DFT results

| formula | symmetry | system | method | result |
|---|---|---|---|---|
| InAu₂AsS₄ | P1 | - | PET-OMat-S+D3(BJ) (machine-learned potential) | lowest optical phonon at the zone centre (negative if imaginary) 34.92 cm⁻¹ |
| KCuH₂ | C2/m | - | r²SCAN | lowest optical phonon at the zone centre (negative if imaginary) 63.87 cm⁻¹ |
| YAuO₂ | R-3m | - | LDA | lowest optical phonon at the zone centre (negative if imaginary) 93.88 cm⁻¹ |
| AlB₃N₄ | P-43m | under 4 GPa | PBEsol | lowest optical phonon at the zone centre (negative if imaginary) 453.8 cm⁻¹; mean lattice thermal conductivity at 300 K 153.5 W/(m K); mean lattice thermal conductivity at 300 K with a single isotope of each element 162.1 W/(m K) |